First-principles data

Al2GaBAs4 (Pmm2) was studied in r2SCAN+rVV10, where its mean electron effective mass equals 0.21 electron masses.